Simulation summary

ordered CoIn0.2Al0.8 [#123] by PBEsol => density of states within about 0.2 eV of the Fermi level 0.440 states/eV per atom
Fe5Co3Pd2 [P4/mmm], (110) surface, 7.7 Å film by PBEsol => density of states within about 0.2 eV of the Fermi level 0.806 states/eV per atom, largest spin moment on one atom 3.174 μB
NbPt3, (100) thin film, thickness of about 9 Å, with substitution of the outermost Pt by Pd by PBEsol => density of states within about 0.2 eV of the Fermi level 0.765 states/eV per atom
Hf2InB2 [#65] by PBEsol => density of states within about 0.2 eV of the Fermi level 0.299 states/eV per atom, shear modulus (Hill average) 87.40 GPa, Young's modulus (Hill average) 213.1 GPa, Poisson's ratio (Hill average) 0.219, longitudinal speed of sound in a polycrystal 4.632 km/s, transverse speed of sound in a polycrystal 2.777 km/s
MoRh2 [#62], (100) slab, 7.1 Å slab by HSE06 => density of states within about 0.2 eV of the Fermi level 0.721 states/eV per atom
LaIr2SnSb [#129] by TM => density of states within about 0.2 eV of the Fermi level 0.604 states/eV per atom
AuIn [#63] by PBEsol => density of states within about 0.2 eV of the Fermi level 0.297 states/eV per atom, mean Fermi velocity 11.39 10⁵ m/s
ZrCo2P2 [#164], (11-20) slab, 7.3 Å slab by HSE06 => density of states within about 0.2 eV of the Fermi level 0.507 states/eV per atom